Calculated properties

Compound  Space group  System  Theory  Remark  Isotropic ⁷³Ge hyperfine constant [MHz]  ⁷³Ge anisotropic hf coupling A_aniso (A∥ = A_iso + 2A_aniso) [MHz]
zinc-blende Si0.5Ge0.5  F-43m, No. 216  substitutional Ag on the Si site (Ag_Si), an ordered alloy, charge 0, spin 1/2, about Cs symmetry, nucleus: Ge with 3 Si at 2.36 to 2.38 Å and 1 Ag at 2.47 Å, 4.09 Å from the atom with the most spin  r²SCAN on HSE06 geometries  not the lowest state that a search found; not HSE06's ground state; may be spin-contaminated; sensitive to the k-mesh; rough, as it's sensitive to the k-mesh; the isotropic part lacks core polarization  -31.7  -7.37
germanium  -  Hg substitutional (Hg_Ge), at the measured lattice, charge 0, spin 1, about C3v symmetry, nucleus: Ge with 4 Ge at 2.43 to 2.46 Å, 3.99 Å from the atom with the most spin, mean of 3 alike  DD-PBE0 on HSE06 geometries  the ground state is unsure; probably depends on the cell's size; sensitive to the k-mesh; the isotropic part lacks core polarization  -0.73  -0.44
argutite (germania)  -  N–N complex (N_O–N_O), charge +1, spin 1/2, about C1 symmetry, nucleus: Ge with 5 O at 1.84 to 1.93 Å and 1 N at 1.93 Å, 1.93 Å from the atom with the most spin  DD-PBE0 on HSE06 geometries  this charge is never the stable one; the isotropic part lacks core polarization  15.3  0.39